First-principles data

Cu3Si2 in R-3m was studied in phonons alone in r2SCAN, at 300 K, where its electron MFP at 300 K (r²SCAN, incl. SOC correction if any) equals 10.6 nm and its electron-phonon resistivity ρe-ph at T = 300 K equals 10.26 uOhm cm.
Within r2SCAN, orthorhombic BeZnS2 in Pmn21, orthorhombic is found to have an incompressibility of 86 GPa.
hexagonal Ni6Si2B in P-62m, hexagonal was studied in r2SCAN, where its mass density equals 7.73 g/cm^3, its signed distance to the hull of all other phases (positive above) equals -16 meV per atom, its energy of cohesion equals 5.29 eV/atom and its DOS at the Fermi level equals 0.41 per eV per atom.
Within rev-vdW-DF2, orthorhombic Ta3C in Immm, orthorhombic is found to have a volume of 15.1 Å3/atom.
Within HSE06, Ni6SiO8 in Fm-3m is found to have a largest local moment of 1.68 μ_B, a magnetic polarization J of 0.00 T and a ferromagnetic stabilization energy relative to the lowest competing magnetic order of -93 meV per magnetic atom.
NiPd3O4 in Pmna was studied in r2SCAN+U, where its shear modulus equals 42 GPa and its Young's modulus E equals 118 GPa.
Tl4Ni3PdO14 in R-3m (temperature: 300) was studied in derived from AMSET without the carriers' screening of phonons (r2SCAN's bands fitted to HSE06's, with spin-orbit coupling), and from the phonons' Boltzmann equation (r2SCAN+U), where its peak n-type ZT at 900 K with the lattice thermal conductivity scaled from 300 K equals 0.59.
Within r2SCAN+rVV10, the (102) monoclinic LaTl3S3 surface in P21/m, monoclinic is found to have a γ_surf of 0.23 J/m2.